First-principles data

PBEsol+DMFT gives WNbAs2P2 [Cm] a largest screened d-shell local moment in the paramagnetic phase of 0.080 μ_B, a maximum short-time (τ = 0) d-shell moment of 1.710 μ_B and a m*/m_band of 1.038.
DFT (r2SCAN) gives ZnScZr2 [No. 99] (in the MgScZr2 lattice) a DOS near E_F (about ±0.2 eV) of 1.180 states/eV per atom, a ⟨v_F⟩ of 2.018 10⁵ m/s, a direction-averaged Drude plasma frequency of 2.791 eV, an ab-plane unscreened plasma frequency of 3.112 eV, a c-axis Drude plasma frequency of 1.999 eV and a direction-averaged ρλ of 17.03 10⁻¹⁶ Ω m².
PBEsol+D3(BJ)-ATM gives MgHfIrAl [No. 216] a directional harmonic mean hole mass ⟨1/m_h*⟩⁻¹ of 0.625 m₀, a shear modulus (VRH average) of 74.70 GPa, a VRH Young's modulus of 194.8 GPa, a single-crystal elastic constant C11 of 212.2 GPa and a single-crystal elastic constant C12 of 142.8 GPa.
PET-OMAD-S (machine-learned potential) predicts that Li3Tl [Fm-3m] (at 4.5 GPa) has a lowest Γ-point phonon frequency excluding acoustic modes (imaginary reported as negative) of 228.4 cm⁻¹.
hybrid DFT (HSE06) predicts that Rb2TaMnF6 [Fm-3m] has a mass density of 5.351 g/cm^3, an avg. NN distance r_NN of 2.314 angstrom, a lattice parameter a of 8.646 angstrom and a ⟨d⟩ from the Ta site to its 6 NNs of 2.205 angstrom.
DFT (LDA) predicts that ordered Mo0.5W0.5SeTe [No. 156] (remark: doubtful: it includes the strain energy of another functional's geometry) has an E_f of -0.37 eV atom⁻¹.
rev-vdW-DF2 gives Sr4Pt [P2/m] a DOS near E_F (about ±0.2 eV) of 0.611 states/eV per atom.
DFT (PBEsol) predicts that Sc2Au2CuAg [No. 139] has a DOS near E_F (about ±0.4 eV) of 0.366 states/eV per atom, a shear modulus (VRH average) of 46.14 GPa, a VRH Young's modulus of 123.2 GPa, a largest normal-mode wavenumber at the simulation cell's Brillouin-zone center of 250.2 cm⁻¹, an excess enthalpy over a mechanical mixture of P4/mmm ScAuAg and P4/mmm ScAuCu of 12.94 meV atom⁻¹ and a Poisson's ratio (Voigt–Reuss–Hill average) of 0.335.